Calculated properties

Crystal  Space group  System  observed  Method  Remark  Result
hexagonal vanadium nitride(11-20)  P6_3mc, no. 186  film thickness 7.4 Å  VN (Fm-3m): work function = 3.56 eV  DFT (PBEsol)  -  work function 4.05 eV
CoFe  Pm-3m  (110) surface, 7.9 Å film  -  DFT (r2SCAN)  -  net magnetization 2.33 μB per atom
tetragonal CoNiSi4 (cobalt nickel silicide)  P4/mmm, no. 123  neutral cobalt-on-nickel antisite, 24-atom host supercell, chemical potentials taken from the elemental phases  -  DFT (PBE)  doubtful: it includes the strain energy of another functional's geometry  E_f -0.12 eV
ordered Mg0.5Zn0.5O  -  (110) film, approx. thickness: 8 Å, orientation: {100} (parent cubic basis)  -  DFT (PBEsol)  -  computed direct gap Eg,dir 2.643 eV